PBEsol gives Ca$_2$AlTaO$_6$ (Fm$\bar{3}$m) a median energy of the optical transitions of 7.610 eV, a Poisson's ratio (Hill average) of 0.257, a longitudinal speed of sound in a polycrystal of 7.701 km/s, a transverse speed of sound in a polycrystal of 4.404 km/s and an elastic Debye temperature of 649.7 K. PBEsol gives Co$_4$Ga (I4/m) a volume of 11 Å³ per atom. SevenNet-0 (machine-learned potential) gives Rb$_3$NiO$_2$ (P4$_2$/mnm) (+0.75% [110] uniaxial strain) a volume of 25 Å³ per atom. r2SCAN predicts that ordered Cd$_{0.2}$Zn$_{0.8}$Se$_{0.6}$Te$_{0.4}$ (Cm) (remark: doubtful) has a hole mass (harmonic mean over directions) of 0.282 m_e. PBEsol gives AgF$_2$H (R$\bar{3}$m) a lowest optical phonon at the zone centre (negative if imaginary) of 108.0 cm⁻¹, a mean electronic relative permittivity of 2.477 and a long-wavelength refractive index (mean over directions) of 1.574. r2SCAN predicts that InGe2Te3 (Immm) has a density of states within about 0.2 eV of the Fermi level of 0.331 states/eV per atom. PET-OMAD-S (machine-learned potential) gives Li4HfS4 (I-42m) a formation energy of -1.3 eV per atom. HSE06 predicts that ordered In$_{0.5}$Al$_{0.25}$Ga$_{0.25}$P$_{0.5}$As$_{0.5}$ (Ima2) has an energy relative to the P2 order of 6.254 meV/atom.